Calculated properties

With optB88-vdW, we obtain for LaRhP (I41md) (-2.4% uniaxial strain along [110]) a mean atomic volume of 20.9 Å3/atom.

With PET-OMAD-S (machine-learned potential), we obtain for Zn2Hg2CdS5 (No. 160) a mean atomic volume of 22.7 Å3/atom.